First-principles data

Task: estimate the RPBE ΔSCF on r²SCAN+rVV10 geometries result for a surface Ir atom (bonded to 9 Ir, and to C of the adsorbate; 0.2 Å above the adsorbate-free surface's top heavy atom; one of 2 alike) beside reacted GaEt3 (split into C2H5Ga (on Ir) and 2 × C2H5 (on Ir)) on bare (111)-oriented iridium surface (adsorbed at an areal density of 0.98/nm²) (remark: its lab check passed, but had no case like this; other products may be lower).
Answer: Ir 4f7/2 core-level binding energy (CLBE, Fermi-level reference, aligned to one measured peak) 60.47 eV and Ir 4f7/2 CLS relative to the substrate component -0.34 eV